{"formula": "LaLuO3", "sg": "Pnma", "xc": "r2SCAN", "lattice contribution to the thermal conductivity at 300 K, maximized over direction (Boltzmann equation, r2SCAN functional) [W/m·K]": 2.82}
{"formula": "pyrite-type CdSe2", "sg": "Pa-3", "xc": "r2SCAN+rVV10", "lattice contribution to the thermal conductivity at 300 K, maximized over direction (Boltzmann equation, r2SCAN functional) [W/m·K]": 1.71}
{"formula": "thallium indium sulfide-III", "sg": "P63/mmc", "xc": "r2SCAN+rVV10", "lattice contribution to the thermal conductivity at 300 K, maximized over direction (Boltzmann equation, r2SCAN functional) [W/m·K]": 1.83}
{"formula": "monoclinic sodium metaplumbate", "sg": "C2/c", "case": "temperature: 300", "xc": "r2SCAN", "lattice contribution to the thermal conductivity at 300 K, maximized over direction (Boltzmann equation, r2SCAN functional) [W/m·K]": 4.16, "lattice contribution to the thermal conductivity at 300 K (directional average, single isotope per element, r2SCAN + BTE) [W/m·K]": 3.40, "four-phonon scattering fraction for heat-carrying modes at 300 K from the Boltzmann transport equation with r2SCAN [%]": 16.7, "phonon MFP at 50% of cumulative κL at 300 K from the Boltzmann transport equation with r2SCAN [nm]": 33.7, "lattice thermal conductivity along the a axis at 300 K from the Boltzmann transport equation with r2SCAN [W/m·K]": 2.79, "phonon thermal conductivity along b at 300 K from r²SCAN Boltzmann transport calculations [W/m·K]": 3.23}
{"formula": "double perovskite Ba2MgWO6", "sg": "Fm-3m", "xc": "r2SCAN", "lattice contribution to the thermal conductivity at 300 K, maximized over direction (Boltzmann equation, r2SCAN functional) [W/m·K]": 7.60}
{"formula": "tetragonal MgZnS2 (magnesium zinc sulfide)", "sg": "I-42d", "case": "temperature: 300, grain: 20", "xc": "r2SCAN", "lattice contribution to the thermal conductivity at 300 K, maximized over direction (Boltzmann equation, r2SCAN functional) [W/m·K]": 15.48, "lattice contribution to the thermal conductivity at 300 K (directional average, single isotope per element, r2SCAN + BTE) [W/m·K]": 15.28, "four-phonon scattering fraction for heat-carrying modes at 300 K from the Boltzmann transport equation with r2SCAN [%]": 8.2, "phonon MFP at 50% of cumulative κL at 300 K from the Boltzmann transport equation with r2SCAN [nm]": 216.4, "lattice thermal conductivity along the a axis at 300 K from the Boltzmann transport equation with r2SCAN [W/m·K]": 14.45, "phonon thermal conductivity along b at 300 K from r²SCAN Boltzmann transport calculations [W/m·K]": 14.45}
{"formula": "BaY2Te4", "sg": "Pnma", "xc": "r2SCAN", "lattice contribution to the thermal conductivity at 300 K, maximized over direction (Boltzmann equation, r2SCAN functional) [W/m·K]": 2.53}
{"formula": "rhombohedral ScInS3 (scandium indium sulfide)", "sg": "R-3", "xc": "r2SCAN+rVV10", "lattice contribution to the thermal conductivity at 300 K, maximized over direction (Boltzmann equation, r2SCAN functional) [W/m·K]": 3.63}
{"formula": "hexagonal Sr3(BO3)P", "sg": "P63/mmc", "xc": "r2SCAN+rVV10", "lattice contribution to the thermal conductivity at 300 K, maximized over direction (Boltzmann equation, r2SCAN functional) [W/m·K]": 3.48}
{"formula": "tetragonal CuZn2AlS4 (copper zinc aluminum sulfide)", "sg": "I-42m", "xc": "r2SCAN", "lattice contribution to the thermal conductivity at 300 K, maximized over direction (Boltzmann equation, r2SCAN functional) [W/m·K]": 12.28}
{"formula": "monoclinic BeSiAsP", "sg": "Cc", "xc": "r2SCAN", "lattice contribution to the thermal conductivity at 300 K, maximized over direction (Boltzmann equation, r2SCAN functional) [W/m·K]": 79.99}
{"formula": "orthorhombic Zn4Ge2O7(O3)", "sg": "Imm2", "xc": "r2SCAN", "lattice contribution to the thermal conductivity at 300 K, maximized over direction (Boltzmann equation, r2SCAN functional) [W/m·K]": 5.98}
{"formula": "orthorhombic Sr2ScGaO5", "xc": "r2SCAN", "lattice contribution to the thermal conductivity at 300 K, maximized over direction (Boltzmann equation, r2SCAN functional) [W/m·K]": 3.14}
{"formula": "rhombohedral Sb2TeBr", "sg": "R-3m", "xc": "r2SCAN+rVV10", "lattice contribution to the thermal conductivity at 300 K, maximized over direction (Boltzmann equation, r2SCAN functional) [W/m·K]": 2.86, "increase in lattice thermal conductivity on isotopic purification at 300 K (dispersion-corrected r2SCAN) [%]": 0.74}
{"formula": "monoclinic CuCdAlTe3 (copper cadmium aluminum telluride)", "sg": "Cm", "xc": "r2SCAN", "lattice contribution to the thermal conductivity at 300 K, maximized over direction (Boltzmann equation, r2SCAN functional) [W/m·K]": 6.17}
{"formula": "Ca2GeO4", "sg": "Imma", "xc": "r2SCAN", "lattice contribution to the thermal conductivity at 300 K, maximized over direction (Boltzmann equation, r2SCAN functional) [W/m·K]": 9.11}